According to DFT (r2SCAN), Co2 Nb1 O6 (space group P$\bar{3}$1m, no. 162) has an enthalpy of formation of -1.8 eV atom⁻¹. According to DFT (r2SCAN), Au3 Ga4 Ir1 La2 (space group P4mm, no. 99) has a volume of 20 Å^3/atom.